Computed values

compound & space group & case & method & remark & result \\
\hline
NH2/NH-terminated β-Si3N4(0001) (6.0 NH2/nm², 6.0 NH/nm²) & - & etch step (*N)2(*NH)Si(SH) + HF(g) + H2O(g) → (*N)2(*NH)SiF + H2O(g) + H2S(g) (HF replacing SH, with H2O as the proton's relay), 1.50 nm² cell & transition-state theory on HSE06-D3(BJ)//r2SCAN+rVV10 & r2SCAN+rVV10 missed its lab check on barriers; a barrierless path may exist; a higher saddle may lie on the way; a lower adsorbed state, with the proton already passed, may exist & log base 10 of the per-second reaction rate constant of the adsorbed species at 25 °C -18.2; log base 10 of the per-second reaction rate constant of the adsorbed species at 250 °C -5.0; log base 10 of the per-second reaction rate constant of the adsorbed species at 600 °C 2.0 \\
the reaction CH2C(CH)CH2O* + O* → CH2C(C)CH2O* + OH* on Ru(10-15) & - & - & rev-vdW-DF2 & - & breaking C-H bond distance at the TS 1.34 Å; H–O distance in the transition state, forming bond 1.30 Å; TS imaginary mode frequency with a frozen slab (absolute value) 1452 cm-1; Bader charge on the adsorbate in the transition state (net) -1.72 e; ZPVE correction to the forward barrier height -0.11 eV \\
SiH3SiH2 on a C54 TiSi2(131) surface terminated by both Si and Ti atoms (indexed with a < b < c) & - & - & rev-vdW-DF2 & this method missed its lab check; an adsorbate has partly split & E_f (vs. SiH4(g), H2(g)) -2.00 eV \\
amorphous Si4O5N2 & - & reaction Si-N + HF → Si-F + H-N of one molecule with one Si-N bond, at one 1.71 Å bond picked as typical, with the attacked Si bonded to 1 O and 3 N, and the leaving N to 3 Si at angles of 113° and 119° to the bond & r2SCAN+rVV10 & this method missed its lab check on reaction energies; a learned potential made the glass; the attacked bond doesn't fully break & reaction Gibbs energy at 25 °C and 1 bar partial pressure of each gas 0.85 eV; reaction Gibbs energy at 400 °C and 1 bar partial pressure of each gas 1.45 eV; reaction Gibbs energy at 900 °C and 1 bar partial pressure of each gas 2.23 eV \\
reaction Mo(C6H6)2(g) + 2 SiH3N(CH3)2(g) → MoSi2(s) + 2 C6H6(g) + 2 CH3NCH2(g) + 4 H2(g) & - & - & ωB97M-V with measured sublimation enthalpies and rev-vdW-DF2's formation energy of the solid & this method missed its lab check & enthalpy change of the reaction at 298 K -1.03 eV \\
charge-compensated Gd/Ti co-doped polar orthorhombic ZrO2 (Pca2_1) with Gd on 6.25% and Ti on 3.12% of cation sites and vacancies on 1.56% of O sites & - & stress-free, one quasi-random Zr29Gd2TiO63 cell, uniform polarization reversal with the polar and spacer layers swapping roles & r2SCAN+rVV10 & not checked against measurements & activation barrier for ferroelectric switching 19.5 meV per formula unit; energy difference between the reversed and initial states at fixed dopant positions 7.4 meV per formula unit; P_s along c (ΔP/2) 46.7 μC cm⁻² \\
subsurface interstitial N under the Mo(110) surface & - & the most weakly bound atom of an adsorbed layer of 5.3 N atoms/nm² (3 per cell), with the others left on the surface, most stable site 2.15 to 4.3 Å deep & rev-vdW-DF2 & - & vertical position of N above the clean surface's outermost atoms -3.19 Å; closest nitrogen–molybdenum contact distance 1.98 Å; minimum separation between this N and the remaining N adatoms 4.67 Å; Bader effective charge of N -1.44 e \\
Ar + Kr system (two neutral atoms in free space) & - & lowest electronic state found, spin-unrestricted & scalar-relativistic r2SCAN & - & net number of unpaired electrons at 0.5 Å 2; net number of unpaired electrons at 0.6 Å 2; net number of unpaired electrons at 0.7 Å 2; net number of unpaired electrons at 0.8 Å 2; net number of unpaired electrons at 0.9 Å 2; net number of unpaired electrons at 1 Å 2 \\
reactant complex of the gas-phase reaction MoO2Br2 + cyclo[NHSiH2NHSiH2] → MoO2(cyclo[NSiH2NHSiH2])Br + HBr & - & singlet; second reactant: a molecular model of a silazane ring of two Si; surface modeled: silicon nitride & PW6B95-D3(BJ)//ωB97X-D3(BJ) & not checked against measurements; a structure keeps a stray imaginary mode & ΔH(298 K) relative to separated reactants -53.9 kJ mol⁻¹ \\
SiMe3(OH) adsorbed on bare α-Al2O3(0001) & - & coverage 0.73 per nm², reacted: split into SiC2H7O (on Al and O) and CH3 (on Al), 1 Si-C bond opened & ωB97M-V//r2SCAN+rVV10 & not checked against measurements; other products may be lower & adsorption energy of the reacted state relative to the gas-phase molecule (negative if exothermic) -2.12 eV \\
bilayer of H-MoSTe (Te-Mo-S from the bottom) on WSe2 in AbA BcB stacking & - & sites lettered from the bottom, anions in capitals, strained to a common lattice & rev-vdW-DF2 & not checked against measurements; sensitive to the choice of valence shells & van der Waals gap (distance between facing atomic planes) 3.411 Å \\
SiH3Br(ads) on NbSi2(10-12) with Si termination & - & - & rev-vdW-DF2 & - & minimum adsorbate–surface Si–Nb distance 2.67 Å; shortest Si(adsorbate)–Si(surface) bond length 2.72 Å; minimum adsorbate–surface H–Nb distance 1.90 Å; maximum Si-H bond length within the adsorbate 1.71 Å; intra-adsorbate Si–Br bond length 2.32 Å \\
SiMe3Cl adsorbed on amorphous SiO2 with 4.1 OH per nm² & - & coverage 0.69 per nm², intact & r2SCAN+rVV10 & one small patch, and a learned potential made the glass; the surface is metastable, as it has a lower form & surface preparation energy (distortion to the adsorption geometry) 0.16 eV; adsorbate deformation energy 0.05 eV; interaction term of the adsorption energy, with adsorbate and surface in their deformed geometries -1.04 eV; dispersion component of the adsorption energy from the nonlocal correlation functional -0.41 eV \\
wurtzite InN & P63mc & Al on In's site, neutral & HSE06 (partly with r2SCAN force constants) + T-matrix & not checked against measurements & frequency of resonant phonon scattering 5.1 THz \\
gaseous ZnI & - & - & PBE0-D3(BJ) & - & d(Zn-I), centre to ligand 2.491 Å; central Zn atomic charge from intrinsic atomic orbitals 0.66 e; Bader charge of the central Zn atom 0.42 e \\
Cl + Xe system (two neutral atoms in free space) & - & lowest electronic state found, head-on collision, by centre-of-mass energy & scalar-relativistic r2SCAN & not checked against measurements & minimum approach distance at an energy of 1 eV 2.288 Å; minimum approach distance at an energy of 3 eV 2.067 Å; minimum approach distance at an energy of 10 eV 1.768 Å; minimum approach distance at an energy of 30 eV 1.471 Å; minimum approach distance at an energy of 100 eV 1.155 Å; minimum approach distance at an energy of 300 eV 0.857 Å \\
interstitial O in amorphous In-Ga-O with an In/Ga atomic ratio of 1/1 & - & at a site where it rests at charge 0 as a peroxide ion, with O bonded to In at 2.24 Å, In at 2.39 Å, In at 2.63 Å, and O bonded to In at 2.13 Å, In at 2.17 Å, Ga at 2.34 Å, Fermi level at the conduction band minimum, against ½O2 & HISS & a learned potential made the glass; not checked against measurements, and a related check on crystals missed; a single hole may be bound too weakly; one site in one model; a lower form of another sort isn't counted & formation energy of the defect in the -1 charge state 0.16 eV \\
aqueous cleavage of the Si-H bond of Si(AsH2)(SiH3)(OH)-H (a cluster model of silicon with arsenic) by HF & - & 3 further explicit waters, etchant at 1 mol/L, associative path & r2SCAN-D4/SMD//B3LYP-D4 & this method missed its lab check; the change with temperature is unreliable & lg(k/s⁻¹) per bond from Eyring theory at 80 °C and c(etchant) = 1 mol/L 3.6 \\
InGaZnO4 & P2/m & Li on Zn's site next to a vacancy of In, with its cations ordered, on the In site with 6 O neighbours at a mean 2.19 Å, net spin 2 μB at charge 0 and 1 μB at charge -1 & DFT-HSE06 & the same atoms are lower as another defect; such energies were too low in their lab check & vertical optical emission energy, conduction band to defect, charge 0 before capture 0.77 eV; vertical photoionization energy for hole emission from charge state 0 2.24 eV \\
gaseous CHFBr2 & - & name: dibromofluoromethane & ωB97M-V//ωB97X-D3(BJ) & not checked against measurements & ionization energy (adiabatic, cation rearranged) 10.30 eV; electron affinity (adiabatic, anion in loosely held pieces) 1.02 eV \\
hydrolytic Si–O scission aided by H2SO4(aq) in the Si(OSiH3)2(CH3)-OSiH3 cluster representing a low-k SiCOH dielectric & - & 3 further explicit waters, etchant at 1 mol/L, its parts already together, associative path & ωB97M-V/SMD//B3LYP-D4 & this method missed its lab check; the change with temperature is unreliable & Gibbs energy of activation at 80 °C taken as the largest increase from the reactants or any preceding minimum 94.0 kJ mol⁻¹; log10 k (Eyring, per bond, k in s⁻¹, 80 °C, 1 M preassociated etchant) -1.0; Gibbs energy of activation at 160 °C taken as the largest increase from the reactants or any preceding minimum 109.2 kJ mol⁻¹; log10 k (Eyring, per bond, k in s⁻¹, 160 °C, 1 M preassociated etchant) -0.2 \\
Al-terminated CsCl-type NiAl(111) roughened by 0.5 monolayer of its own atoms on random lattice sites & - & mean of 2 samples, 128 Å² surface cell & DFT-r2SCAN & not checked against measurements & fraction of reflected electrons with conserved in-plane wavevector 0.28; probability of electron reflection into another band 0.14 \\
Cl atom loss from gaseous RuCl2(NH2) to form RuCl(NH2) & - & - & PBE0-D3(BJ)//ωB97X-D3(BJ) & not checked against measurements & dissociation energy at 0 K 3.12 eV \\
gas-phase negative ion formation via e⁻ + SiH2FCl → SiH2F⁻ + Cl & - & - & ωB97M-V//ωB97X-D3(BJ) & not checked against measurements & thermochemical reaction threshold ΔE(0 K) 3.41 eV \\